crystal  space group  case  theory  remark  result
Ni13OsZn6Ga4  P1  (001) surface  r²SCAN  on the Ni3OsZnGa3 side of (001), next to Os  CH4 dissociation barrier starting from the gas-phase molecule at the r2SCAN level 0.49 eV; r²SCAN transition state energy for dissociative chemisorption of CH4 0.49 eV
Sc5Ni3  P4/ncc  (211) surface  r²SCAN  on (211), C next to Sc, H to Ni and Sc  CH4 dissociation barrier starting from the gas-phase molecule at the r2SCAN level 0.37 eV; Ea(CH4* dissociation, r2SCAN) 0.63 eV; r²SCAN transition state energy for dissociative chemisorption of CH4 0.37 eV; energy of dissociatively adsorbed CH4 with adjacent fragments, using the r²SCAN functional -1.26 eV
o-trizirconium tetranitride  -  (100) surface  r²SCAN  on (100), C next to Zr, H to N and Zr  CH4 dissociation barrier starting from the gas-phase molecule at the r2SCAN level 0.79 eV; Ea(CH4* dissociation, r2SCAN) 0.99 eV; r²SCAN transition state energy for dissociative chemisorption of CH4 0.79 eV
MgMn5O6  P21  (001) surface  r²SCAN  on (001), next to Mn  CH4 dissociation barrier starting from the gas-phase molecule at the r2SCAN level 1.55 eV; Ea(CH4* dissociation, r2SCAN) 1.73 eV; r²SCAN transition state energy for dissociative chemisorption of CH4 1.55 eV; energy of dissociatively adsorbed CH4 with adjacent fragments, using the r²SCAN functional 1.20 eV
NaScSi2O6 pyroxene  -  (110) surface  r²SCAN  on (110), C next to Sc, H to O  CH4 dissociation barrier starting from the gas-phase molecule at the r2SCAN level 1.3 eV; Ea(CH4* dissociation, r2SCAN) 1.47 eV; r²SCAN transition state energy for dissociative chemisorption of CH4 1.30 eV; energy of dissociatively adsorbed CH4 with adjacent fragments, using the r²SCAN functional 1.24 eV
Li5RhPd4In6  F-43m  (111) surface  r²SCAN  on the Li3Rh side of (111), next to Rh  CH4 dissociation barrier starting from the gas-phase molecule at the r2SCAN level 0.82 eV; Ea(CH4* dissociation, r2SCAN) 0.93 eV; r²SCAN transition state energy for dissociative chemisorption of CH4 0.82 eV; energy of dissociatively adsorbed CH4 with adjacent fragments, using the r²SCAN functional 0.59 eV
Li8HfO6  R-3  (2-1-13) surface  r²SCAN  on (2−1−13), C next to Li, H to O  CH4 dissociation barrier starting from the gas-phase molecule at the r2SCAN level 0.89 eV; Ea(CH4* dissociation, r2SCAN) 0.99 eV; r²SCAN transition state energy for dissociative chemisorption of CH4 0.89 eV; energy of dissociatively adsorbed CH4 with adjacent fragments, using the r²SCAN functional 0.88 eV
La3NiAlS7  P6_3  (10-10) surface  r²SCAN  on (10−10), C next to Ni, H to Ni and S  CH4 dissociation barrier starting from the gas-phase molecule at the r2SCAN level 1.4 eV; Ea(CH4* dissociation, r2SCAN) 1.61 eV; r²SCAN transition state energy for dissociative chemisorption of CH4 1.40 eV
LaBe2Ge2  I4/mmm  (001) surface  r²SCAN  on (001), C next to La, H to Ge and La  CH4 dissociation barrier starting from the gas-phase molecule at the r2SCAN level 0.82 eV; Ea(CH4* dissociation, r2SCAN) 1.00 eV; r²SCAN transition state energy for dissociative chemisorption of CH4 0.82 eV
Li8GeO6  P63cm  (10-10) surface  r²SCAN  on (10−10), C next to Li, H to Li and O  CH4 dissociation barrier starting from the gas-phase molecule at the r2SCAN level 0.73 eV; Ea(CH4* dissociation, r2SCAN) 0.88 eV; r²SCAN transition state energy for dissociative chemisorption of CH4 0.73 eV
Ba3ZrTi2N6  Pmmn  (001) surface  r²SCAN  on (001), C next to Ba, H to Ba and N  CH4 dissociation barrier starting from the gas-phase molecule at the r2SCAN level 0.38 eV; Ea(CH4* dissociation, r2SCAN) 0.50 eV; r²SCAN transition state energy for dissociative chemisorption of CH4 0.38 eV
LaNiIrGa2  P4/nmm  (103) surface  r²SCAN  on (103), C next to Ir and La, H to Ir  CH4 dissociation barrier starting from the gas-phase molecule at the r2SCAN level 0.65 eV; Ea(CH4* dissociation, r2SCAN) 0.87 eV; r²SCAN transition state energy for dissociative chemisorption of CH4 0.65 eV
Pt2Be2Zn  P4/mbm  (210) surface  r²SCAN  on (210), C next to Be, H to Be and Pt  CH4 dissociation barrier starting from the gas-phase molecule at the r2SCAN level 1.06 eV; Ea(CH4* dissociation, r2SCAN) 1.14 eV; r²SCAN transition state energy for dissociative chemisorption of CH4 1.06 eV
Ba8SiO6  I4/mmm  (001) surface  r²SCAN  on the Ba2O side of (001), C next to Ba, H to Ba and O  CH4 dissociation barrier starting from the gas-phase molecule at the r2SCAN level 0.58 eV; Ea(CH4* dissociation, r2SCAN) 0.67 eV; r²SCAN transition state energy for dissociative chemisorption of CH4 0.58 eV
LaRuGe  P4/nmm  (001) surface  r²SCAN  on (001), C next to La, H to Ge and La  CH4 dissociation barrier starting from the gas-phase molecule at the r2SCAN level 1.3 eV; Ea(CH4* dissociation, r2SCAN) 1.41 eV; r²SCAN transition state energy for dissociative chemisorption of CH4 1.30 eV
Ca4ThB10C10  P4/m  (001) surface  r²SCAN  on the Ca4Th side of (001), next to Th  CH4 dissociation barrier starting from the gas-phase molecule at the r2SCAN level 0.50 eV; Ea(CH4* dissociation, r2SCAN) 0.76 eV; r²SCAN transition state energy for dissociative chemisorption of CH4 0.50 eV